When the band of the symmetric Si-Cl stretch of Cl bonded to Si (one mode per cell) at the reacting site before the step O-SiHCl2* + H2O → O-SiHCl(OH)* + HCl (earlier: SiHCl3 binds at O-H and loses Cl as HCl) on amorphous SiO2 with 4.1 OH per nm² (1.5 nm² cell) is calculated with DFT (PBEsol) (remark: not checked against measurements; one small patch, and a learned potential made the glass; less sure, as it couples to atoms that were held), the integrated IR absorption intensity per cell, polarised along the surface normal is 0.2 km/mol.

When the band of the N-C stretch of CH2 bonded to C and N (mixed with the N-C stretch of CH3 bonded to N; the higher in wavenumber of 2 such; 2 modes per cell) at the reacting site after the step O-H* + Hf(NEtMe)4 → O-Hf(NEtMe)3* + HNEtMe on fully passivated Si(100)-2×1 with one OH on each dimer atom along one side of the row and one H on each along the other (A_cell = 1.2 nm²) is calculated with r2SCAN+rVV10 (remark: not checked against measurements; the product may have lower forms), the integrated IR absorption intensity per cell, polarised along the surface normal is 32 km/mol.

When the band of the wag of NH2 bonded to Hf and Si (the 3rd highest in wavenumber of 3 such; one mode per cell) at the reacting site after the step N-HfCl3* + N2H4 → N-HfCl2(NHNH2)* + HCl (earlier: HfCl4 binds at N-H and loses Cl as HCl) on β-Si3N4(0001) with 6.0 NH2 and 6.0 NH per nm² (1.5 nm² cell) is calculated with r2SCAN+rVV10 (remark: not checked against measurements; the product may have lower forms; less sure, as it couples to atoms that were held), the integrated IR absorption intensity per cell, polarised along the surface normal is 4.5 km/mol.

When the band of the symmetric Ru-C stretch of CH3 bonded to three Ru (one mode per cell) at the reacting site before the step Me* + H* → CH4 (earlier: CH4 dissociates at a bond to H) on clean Ru(0001) surface (A_cell = 1.0 nm²) is calculated with r2SCAN+rVV10 (remark: not checked against measurements), the integrated IR absorption intensity per cell, polarised along the surface normal is 0.4 km/mol.

We ran r2SCAN+rVV10 on the band of the bend of NH bonded to C and Hf (mixed with the symmetric Hf-O stretch of OH bonded to two Hf; skeletal bend at OH bonded to two Hf; the lower in wavenumber of 2 such; one mode per cell) at the reacting site after the step OH* + aniline → NHPh* + H2O on hydroxylated monoclinic HfO2(-111), with 2.3 terminal OH and 2.3 bridging OH per nm² (1.3 nm² cell) (remark: not checked against measurements; the product may have lower forms; less sure, as it couples to atoms that were held) and found that its integrated IR absorption intensity per cell, polarised along the surface normal is 37 km/mol.

We ran DFT (PBEsol) on the band of the rock of CH3 bonded to N (the 3rd highest in wavenumber of 4 such; one mode per cell) at the reacting site after the step SiMe2(NMe2)2 → SiMe2(NMe2)* + NMe2* on bare α-Al2O3(0001) (1.4 nm² cell) (remark: not checked against measurements; other bonds also changed, which the equation doesn't show; the product may have lower forms) and found that its integrated IR absorption intensity per cell, polarised along the surface normal is 1.0 km/mol.

We ran rev-vdW-DF2 on the band of the Ge-H stretch of GeH bonded to Ge and two Si (one mode per cell) at the reacting site after the step O-H* + MoO2Cl2 → O-MoO2Cl* + HCl on Si0.5Ge0.5(100) with OH on the Si atom and H on the Ge atom of every dimer, alternating sides along the row (A_cell = 1.2 nm²) (remark: not checked against measurements; one random arrangement of the alloy; the product may have lower forms) and found that its integrated IR absorption intensity per cell, polarised along the surface normal is 16 km/mol.